compound; space group; case; measured; functional; result
Mg4TeSe3; R3m; (11-20) surface; -; r2SCAN+rVV10; ionization potential 5.91 eV
Sr3Mg2O5; Immm, No. 71; -; -; HSE06 hybrid DFT; theoretical band gap 2.70 eV
(1 5 1)-oriented Mg3NiRh2 surface; Cmmm, No. 65; no spin; -; r2SCAN meta-GGA; surface energy 1.71 J/m2
Ba3Sc2O5Te; P4/mmm, No. 123; -; -; HSE06 hybrid DFT; theoretical band gap 2.73 eV
V4SiC2; Cmcm, No. 63; -; -; r2SCAN, quasi-harmonic to first order; "mean linear thermal expansion at 300 K by r2SCAN 6.6 10⁻⁶/K; mean linear thermal expansion from 300 to 1000 K by r2SCAN 8.0 10⁻⁶/K; mean Grüneisen parameter at 300 K by r2SCAN 1.59; thermal pressure coefficient at 300 K by r2SCAN 4.62 MPa/K"
potassium tetrafluorocuprate(II); Cmce, No. 64; (4 0 1) slab; -; r2SCAN+U+rVV10; surface energy 0.46 J/m2
tin monoxide; Cmce, No. 64; -; SnO (P4/nmm): band gap 0.7 eV; DD-RSH-CAM with spin-orbit coupling; theoretical band gap 2.32 eV
Sr2PdIn6; P-3m1; -; -; r2SCAN meta-GGA; volume 26.3 Å³/atom
tetraarsenic triselenide; Pnma, No. 62; -; -; HSE06 hybrid DFT; theoretical band gap 2.04 eV
B2 IrAl; Pm-3m, No. 221; -; -; r2SCAN meta-GGA; "shear modulus 131 GPa; Young's modulus 334 GPa"
La11LuY12O24(O2)12; Cm, No. 8; -; -; r2SCAN meta-GGA; bulk modulus 142 GPa
Ni20Si12O; P-31m, No. 162; no spin; -; r2SCAN meta-GGA; formation energy -0.46 eV/atom